Compound, Symmetry, System, Method, Remark, Result
clean NiAl(110) surface, -, "Mo(CO)6 adsorbed, 0.92 nm² supercell", r2SCAN+rVV10, -, "shortest adsorbate–surface C–Ni distance (C of the adsorbate, Ni of the surface) 1.79 Å; shortest adsorbate–surface O–Al distance (O of the adsorbate, Al of the surface) 2.03 Å; shortest adsorbate–surface C–Al distance (C of the adsorbate, Al of the surface) 2.31 Å; largest relative Mo–C bond length change (elongation) in the adsorbed molecule 10 %; q_Bader of the adsorbed molecule -1.46 e"
Al(C2H5)3 adsorbed on Al-terminated θ-CuAl2(001) precovered with 2.2 dmap per nm², -, "1.83 nm² cell, dmap: 1-dimethylamino-2-propoxide", r2SCAN+rVV10//rev-vdW-DF2, the same calculation in rev-vdW-DF2 missed its lab check on clean surfaces; the surface itself rearranges; it may split as it lands; the clean surface's cell may differ in width; it binds differently on the clean surface, change in adsorption energy relative to the clean surface (positive = weaker binding) 0.09 eV
amorphous In-Ga oxide (In:Ga = 1:2), -, "O atom (bonded to 1 In and 3 Ga at 1.95 to 2.15 Å), defect-free, quenched sample 1", r2SCAN with semicore states, such values missed their lab check; a learned potential made the glass, ¹⁷O QCC (C_Q) -1.60 MHz
"aqueous conversion of [LaF4(H2O)3]⁻ (capped octahedral, singlet) to [LaF4(H2O)]⁻ (trigonal bipyramidal, singlet)", -, liquid water as the balancing species, ωB97M-V/SMD//B3LYP-D4 with 12 explicit outer waters and a learned potential's vibrations, not checked against measurements; unsure by about 10 kJ/mol, standard free energy change ΔG° at 25 °C 36.0 kJ/mol
"Hf0.5Zr0.5O2, polar orthorhombic phase (Pca21)", -, "-3% biaxial strain relative to the polar phase's (111) plane, lowest-energy orientation for this phase, one Hf16Zr16O64 SQS cell", HSE06 on r2SCAN+rVV10 geometries, not checked against measurements, theoretical Eg 5.72 eV
exposed (001) plane of ZrO2 in the polar orthorhombic Pca21 structure, -, "polar axis c, bare, lowest termination found, mean of both sides, with O²⁻ added on the polarization's positive face and O²⁻ taken off on its negative one", r2SCAN+rVV10, not checked against measurements, surface energy 2.13 J/m²
"hydroxylated α-cristobalite SiO2(101) (single silanols, 4.9 OH/nm²)", -, "band of the umbrella of CH3 bonded to N (4 modes per cell) at the reacting site before the step O-Hf(C5H5)(NMe2)2* → O-HfH(C5H5)(NMe2)* + MeN=CH2 (earlier: HfCp(NMe2)3 binds at O-H and loses NMe2 as HNMe2), cell area 1.6 nm²", PBEsol, not checked against measurements, out-of-plane IR intensity per cell 9.8 km/mol
isolated neutral Al–Ge atom pair, -, "lowest-energy state found, with respect to the isolated atoms", scalar-relativistic CCSD(T), not checked against measurements, interatomic potential energy U(r) at r = 0.5 Å 828.8 eV; interatomic potential energy U(r) at r = 0.6 Å 486.2 eV; interatomic potential energy U(r) at r = 0.7 Å 281.8 eV; interatomic potential energy U(r) at r = 0.8 Å 166.0 eV; interatomic potential energy U(r) at r = 0.9 Å 102.2 eV; interatomic potential energy U(r) at r = 1 Å 65.85 eV
bare Si(100) slab with p(2×2) dimer buckling, -, "C atom (in C4H10Al; bonded to 2 H, C and Al; one of 2 alike) of reacted AlEt3 (split into C4H10Al (on Si) and C2H5 (on Si)), adsorption density 0.85 nm⁻²", PBEsol ΔSCF on r2SCAN+rVV10 geometries, "its lab check passed, but had no case like this; other products may be lower", C 1s XPS peak position on a binding-energy scale zeroed at the adsorbate-free surface's vacuum level and calibrated with one measured line 288.24 eV
cation-deficient wurtzite AlN with 2.08% of cation sites vacant to compensate Si on 6.25% of cation sites, -, "(0001) growth plane, -1% biaxial strain, one quasi-random Al44Si3N48 simulation cell, free of domain walls", LDA, not checked against measurements, elastic stiffness constant C11 402 GPa; elastic stiffness constant C12 153 GPa; elastic stiffness constant C13 110 GPa; elastic stiffness constant C33 388 GPa; elastic stiffness constant C44 108 GPa
bare Co(0001), -, "full inhibitor layer of (dimethylamino)trimethylsilane (bound by SiMe3(NMe2) → SiC5H14N* + ½ H2), 1.47 nm² cell, 2.0 molecules per nm²", r2SCAN+rVV10, -, work function 2.92 eV
a free-standing (100) film of 8 cation layers cut from antipolar orthorhombic (Pbca) HfO2, -, "indexed on a 10.0 × 5.2 × 5.0 Å cell, bare", r2SCAN+rVV10, not checked against measurements, "average Bader charge on the cations of cation plane 1, counting inwards from the surface (mean of the two sides) 2.57 e; average Bader charge on the cations of cation plane 2, counting inwards from the surface (mean of the two sides) 2.65 e; average Bader charge on the cations of cation plane 3, counting inwards from the surface (mean of the two sides) 2.66 e; average Bader charge on the cations of cation plane 4, counting inwards from the surface (mean of the two sides) 2.66 e"
zincblende Ge0.5Si0.5, F-43m, H_i, r2SCAN with HSE06 band edges, -, transition level ε(+/-) measured from the VBM 0.49 eV; transition level ε(+/-) measured down from the CBM 0.60 eV
reaction Ru(acac)2(CO)2* → Ru(CH3C(O)CHC(CH2)O)(acac)(CO)2* + H* on Ru(0001), -, acac: acetylacetonate, RPBE//rev-vdW-DF2, "the reactant is unbound in this method, so this means little", "forward barrier Ea,fwd, referenced to the adsorbed reactant 0.06 eV"
MeOH adsorbed on amorphous InGaZnO4 with 6.9 OH per nm², -, "molecular adsorbate, areal density 0.86 nm⁻²", r2SCAN+rVV10, "one small patch, and a learned potential made the glass; the surface is metastable, as it has a lower form; at best metastable, as a reacted form is lower in r2SCAN+rVV10", net Bader charge of the adsorbate 0.02 e; change in vacuum level on adsorption -0.37 eV
O vacancy decorated with 2 H atoms near the amorphous HfO2/amorphous In3GaZn2O8 interface, -, "a-In3GaZn2O8 side of interface 1, d = 6.4 Å", r2SCAN, one site in one model; a lower structure may be missing; the passivant doesn't stay bonded at the defect; not checked against measurements, passivation energy with respect to molecular H2 for EF at midgap of amorphous In3GaZn2O8 (exothermic < 0) -2.06 eV
amorphous TiO2 with 4.1 OH/nm², -, "Hf(NO3)4 adsorbed, 1.46 nm² supercell", r2SCAN+rVV10, one patch of a glass that a learned potential made, "shortest adsorbate–surface Hf–O distance (Hf of the adsorbate, O of the surface) 2.10 Å; shortest adsorbate–surface O–Ti distance (O of the adsorbate, Ti of the surface) 2.30 Å; largest relative Hf–O bond length change (elongation) in the adsorbed molecule 10 %; q_Bader of the adsorbed molecule -0.09 e"
gas-phase reaction e + BiF5 → BiF4 + F⁺ + 2e, -, -, B2GP-PLYP-D3(BJ)//ωB97X-D3(BJ), not checked against measurements, thermochemical threshold at 0 K 19.97 eV
amorphous Si3N4 surface with 4.3 NH2 nm⁻² and 4.3 NH nm⁻², -, "reaction NH2* + BuCCH → C6H9* + NH3 (BuCCH = 1-hexyne), A = 1.16 nm², P = 10 Pa", transition-state theory on rev-vdW-DF2//r2SCAN+rVV10, this method missed its lab check on sticking probabilities; its edge-sharing tetrahedra may be unusually reactive; one patch of a glass that a learned potential made; the slab has a lower form; with estimated vibrations, "common logarithm of the net per-site reaction rate in s⁻¹ at 150 °C, competition from other reactions ignored -15.9; common logarithm of the net per-site reaction rate in s⁻¹ at 250 °C, competition from other reactions ignored -13.0; common logarithm of the net per-site reaction rate in s⁻¹ at 350 °C, competition from other reactions ignored -11.1; common logarithm of the net per-site reaction rate in s⁻¹ at 450 °C, competition from other reactions ignored -9.6"
overall reaction MoCl4(g) + 2 HCHO(g) → Mo(s) + 2 CO(g) + 4 HCl(g), -, -, optB88-vdW//rev-vdW-DF2, "this method missed its lab check, putting depositions too far uphill", "reaction energy from total electronic energies 1.54 eV; free energy of reaction, ΔGr, at 200 °C and a partial pressure of 1 bar for each gas -0.57 eV; free energy of reaction, ΔGr, at 300 °C and a partial pressure of 1 bar for each gas -0.94 eV; free energy of reaction, ΔGr, at 400 °C and a partial pressure of 1 bar for each gas -1.31 eV"
amorphous In-Ga-Zn-O (In:Ga:Zn = 4:2:3), -, "O atom (bonded to 3 In; 3.87 Å from the defect) at interstitial H (charge -1; as H on metal; nearest metals In at 1.7 Å, In at 2.4 Å, In at 3.1 Å, Zn at 3.3 Å and Zn at 3.6 Å)", LAK on r2SCAN geometries, such values missed their lab check; a learned potential made the glass; usually not the lowest form at this charge, ¹⁷O QCC (C_Q) 3.80 MHz
gas-phase dissociation VO(OiPr)3⁺ → VO(OiPr)2 + OiPr⁺ (rearranged), -, -, ωB97M-V//ωB97X-D3(BJ), not checked against measurements, dissociation energy D_0 0.05 eV
2H-AlN, -, "As_N, ground-state structure at each charge state q", DD-r2SCAN, not checked against measurements, "transition level ε(+/0) measured from the VBM 1.74 eV; dε(+1/0)/dP, referenced to the VBM 8 meV/GPa; pressure dependence of the (+1/0) level depth below EC, d(EC − ET)/dP 36 meV/GPa"
gaseous La(thd)3, -, "thd: 2,2,6,6-tetramethyl-3,5-heptanedionato", PBE0-D3(BJ), -, "La-O bond distance, center to ligand 2.387 Å; IAO partial charge of the central La atom 1.37 e; net Bader charge on the La center 2.32 e"